With r²SCAN, we obtain for FeIrScZr [F-43m, No. 216] a minimum Sc–Ir interatomic distance of 2.78 Å and a minimum Zr–Fe interatomic distance of 2.78 Å.

Calculations on NbP2Rh [Pnma, No. 62] with r²SCAN yield a minimum Rh–P interatomic distance of 2.32 Å and a minimum Nb–P interatomic distance of 2.53 Å.

Calculations on Sb2V [C2/m, No. 12] with r²SCAN yield a minimum V–Sb interatomic distance of 2.73 Å.

With r²SCAN+rVV10, we obtain for AgBi2S5Sb [Cmc2_1, No. 36] a minimum Ag–S interatomic distance of 2.46 Å, a minimum Sb–S interatomic distance of 2.47 Å and a minimum Bi–S interatomic distance of 2.59 Å.